First-principles data

crystal & symmetry & case & theory & result \\
\hline
Hg2CuTi-type Mn2CoGe & - & biaxially strained by -2.25% in the (001) plane, cell otherwise fixed & PBEsol+DMFT & max. long-lived d moment (PM state) 2.648 μB; largest unscreened (instantaneous) d-shell local moment 3.002 μB \\
tetragonal SrNbPO2 & P4/mmm, #123 & - & r²SCAN & formation energy from the elements -2.15 eV atom⁻¹ \\
orthorhombic AgH2OCl & Pmma, #51 & - & r²SCAN & onset of the high-absorption region (α ≥ 10/μm) 4.393 eV; optical reflectance for 589 nm light 9.232 %; n at 589 nm 1.873; 589 nm extinction coefficient 0.002; n at 193 nm 1.971; 193 nm extinction coefficient 0.562 \\
hexagonal intermetallic LaZnAl & P63mc, #186 & shear strain of +1.12% between the [11-20] and [1-100] directions & r²SCAN & E(ε) − E(0) 0.428 meV/atom; τ_shear 0.484 GPa \\